First-principles data

* AuBa$_{2}$At in R$\bar{3}$m: r2SCAN+rVV10 Au quadrupolar coupling constant C$_{Q}$ (absolute value) 15.7 MHz, highest ν$_{NQR}$(Au) 7.87 MHz